With HSE, we obtain for Ba₂MnIF₅ in No. 71 a net moment of 0.0 μB per atom. Calculations on Cs₃Sb₇ in No. 146 with HSEsol yield a net moment of 0.0 μB per atom. With GGA-PBE, we obtain for aurivilliusite (Hg₂OI) a net moment of 0.0 μB per atom. With r2SCAN+rVV10, we obtain for Rb₂SiBr₆ in No. 225 a net moment of 0.0 μB per atom.